Computed values

- NbV$_4$Ir (F$\bar{4}$3m, #216): optPBE-vdW V/N 14.4 A^3/atom
- Cs$_2$CaMgAg$_2$S$_4$ (C222, #21): SevenNet-0+D3(BJ) (machine-learned potential) V/N 28.2 A^3/atom